DFT results

## amorphous Al2O3 with 7.2 OH per nm², reaction O-H* + Ru(EtCp)2 → O-Ru(EtCp)* + EtCpH (Ru(EtCp)2 = bis(ethylcyclopentadienyl)ruthenium) at a full inhibitor layer of butylphosphonic acid (bound by BuPO3H2 + OH* → PC4H10O3* + H2O; 5.4 per nm²), 1.11 nm² cell
HSE06-D3(BJ)//r2SCAN+rVV10 results
remark: not checked against measurements; from a constrained structure, not a true saddle; one patch of a glass that a learned potential made; the reference layer relaxed to a lower form; the slab has a lower form
transition-state energy (relative to the separated reactants): 12.15 eV
activation barrier (from the adsorbed state): 12.88 eV
shift of the transition-state energy by the inhibitor (inhibited less uninhibited surface, each at its best site): 11.19 eV

## amorphous HfO2 with 6.7 OH per nm², reaction O-H* + HfI4 → O-HfI3* + HI at a full inhibitor layer of aniline (bound by aniline + OH* → C6H6N* + H2O; 4.2 per nm²), 1.19 nm² cell
r2SCAN+rVV10 results
remark: not checked against measurements; a higher saddle may lie on the way; one patch of a glass that a learned potential made
transition-state energy (relative to the separated reactants): 2.15 eV
activation barrier (from the adsorbed state): 2.74 eV
shift of the transition-state energy by the inhibitor (inhibited less uninhibited surface, each at its best site): 4.29 eV

## OH-terminated amorphous SiO2 (4.1 OH nm⁻²), reaction O-H* + Ru(EtCp)2 → O-Ru(EtCp)* + EtCpH (Ru(EtCp)2 = bis(ethylcyclopentadienyl)ruthenium) at a full inhibitor layer of trimethoxy(propyl)silane (bound by Si(nPr)(OMe)3 + H* → SiC5H13O2* + CH4O; 2.8 per nm²), slab cell with a surface area of 1.45 nm²
r2SCAN+rVV10 results
remark: not checked against measurements; from a constrained structure, not a true saddle; one patch of a glass that a learned potential made; the slab has a lower form
transition-state energy (relative to the separated reactants): 6.15 eV
activation barrier (from the adsorbed state): 6.81 eV

## w-CoO(0001) with a bridging OH density of 5.7 × 10¹⁴ cm⁻² (Co native oxide model), reaction O-H* + Hf(NEtMe)4 → O-Hf(NEtMe)3* + HNEtMe (Hf(NEtMe)4 = tetrakis(ethylmethylamido)hafnium), slab cell with a surface area of 1.40 nm²
rev-vdW-DF2//r2SCAN+rVV10 results
remark: r2SCAN+rVV10 missed its lab check on barriers; this method nearly closes the oxide's gap
transition-state energy (relative to the separated reactants): -1.66 eV

## amorphous Si3N4 with 4.3 NH2 and 4.3 NH per nm², reaction [C5H9O2]* + Ru(EtCp)2 → EtCp* + [C5H9O2]Ru(EtCp) (Ru(EtCp)2 = bis(ethylcyclopentadienyl)ruthenium) at a full inhibitor layer of pivalic acid (bound by tBuCOOH + NH2* → C5H9O2* + NH3; 3.4 per nm²), less one molecule per cell,, 1.16 nm² cell
rev-vdW-DF2//r2SCAN+rVV10 results
remark: not checked against measurements; from a constrained structure, not a true saddle; its edge-sharing tetrahedra may be unusually reactive; one patch of a glass that a learned potential made; the slab has a lower form
transition-state energy (relative to the separated reactants): 5.58 eV
activation barrier (from the adsorbed state): 6.32 eV

## clean Ru(0001), reaction HfCp2Cl2 → C10H9Cl2Hf* + H* (by C-H scission; HfCp2Cl2 = dichlorobis(cyclopentadienyl)hafnium) at a full inhibitor layer of (dimethylamino)trimethylsilane (bound by SiMe3(NMe2) → SiC5H14N* + ½ H2; 1.9 per nm²), slab cell with a surface area of 1.57 nm²
rev-vdW-DF2//r2SCAN+rVV10 results
remark: not checked against measurements; an unconfirmed saddle; the inhibitors move aside, over an unknown barrier
transition-state energy (relative to the separated reactants): -0.12 eV
activation barrier (from the adsorbed state): 0.38 eV
shift of the transition-state energy by the inhibitor (inhibited less uninhibited surface, each at its best site): 1.49 eV

## clean W(110), reaction Hf(OtBu)4 → Hf(OtBu)3* + OtBu* (Hf(OtBu)4 = tetrakis(tert-butoxo)hafnium) at a full inhibitor layer of butylphosphonic acid (bound by BuPO3H2 → PC4H10O3* + ½ H2; 5.4 per nm²), less one molecule per cell,, slab cell with a surface area of 1.48 nm²
rev-vdW-DF2//r2SCAN+rVV10 results
remark: not checked against measurements; a surface atom is drawn up, over an unknown barrier; from a constrained structure, not a true saddle; the inhibitors move aside, over an unknown barrier; the reference layer relaxed to a lower form
transition-state energy (relative to the separated reactants): 10.12 eV
activation barrier (from the adsorbed state): 10.80 eV
shift of the transition-state energy by the inhibitor (inhibited less uninhibited surface, each at its best site): 12.36 eV

## clean Cu(111), reaction [C6H13S]* + HfCl4 → Cl* + [C6H13S]HfCl3 at a full inhibitor layer of hexanethiol (bound by HexSH → C6H13S* + ½ H2; 6.1 per nm²), less one molecule per cell,, slab cell with a surface area of 1.48 nm²
optB88-vdW//r2SCAN+rVV10 results
remark: not checked against measurements; from a constrained structure, not a true saddle; the products lie above the transition state; the top may be a constrained point on the way into the layer
transition-state energy (relative to the separated reactants): 0.57 eV

## bare Mo(110), reaction Ru(PhEt)(Et-chd) → C16H21Ru* + H* (by C-H scission; Ru(PhEt)(Et-chd) = (1-ethyl-1,4-cyclohexadiene)(ethylbenzene)ruthenium), 1.12 nm² cell
rev-vdW-DF2//r2SCAN+rVV10 results
remark: r2SCAN+rVV10 missed its lab check on barriers; crowded by its periodic images
transition-state energy (relative to the separated reactants): -3.70 eV